{"formula": "N dangling bond (backed by two Si) with Se in place of the N near the interface of SiO2 on Si3N4", "case": "6.0 Å into the amorphous Si3N4 from interface 2", "xc": "r²SCAN", "remark": "one site in one model; not checked against measurements", "passivation reaction energy (negative if exothermic) exchanging atoms with trigonal Se and N2 molecules (Fermi level at mid-gap of amorphous Si3N4) [eV]": 1.22}
{"formula": "an N dangling bond (backed by two Si and one Al) with Se in place of the N near the interface of Si3N4 on the polar faces of Al0.25Ga0.75N", "case": "1.1 Å into the amorphous Si3N4 from interface 1, the metal face, (0001), of Al0.25Ga0.75N against Si3N4", "xc": "HISS", "remark": "one site in one model; not checked against measurements", "passivation reaction energy (negative if exothermic) exchanging atoms with trigonal Se and N2 molecules (Fermi level at mid-gap of Al0.25Ga0.75N) [eV]": 0.51}
{"formula": "N dangling bond (backed by two Si) with Se in place of the N near the interface of nitrided SiO2 on Si(001)", "case": "2.0 Å into the amorphous SiO2 from interface 2", "xc": "HSE", "remark": "one site in one model; not checked against measurements", "passivation reaction energy (negative if exothermic) exchanging atoms with trigonal Se and N2 molecules (Fermi level at mid-gap of Si) [eV]": 0.00}